Crystal, Space group, Theory, Remark, Energy relative to the composition-weighted average of Rb2CuAuCl2Br4 and K2CuAuCl2Br4 in their I4/mmm forms [meV per atom]
K3RbCu2Au2Cl4Br8, P-4m2, r2SCAN, doubtful: the cell and its end members may not have kept one structure, 0.027